Computed values

DFT (r2SCAN) run on orthorhombic Ge2Si11C (Imm2, no. 44), +1.6% (100) biaxial strain finished: longest distance from C to its first shell of neighbours = 2.153 Å, strain normal to the (100) plane = -0.768 %
HSE06+D3 run on CTe2 (Pbcn), at 1.5 GPa finished: longest distance from C to its first shell of neighbours = 1.895 Å, change in volume = -20.43 %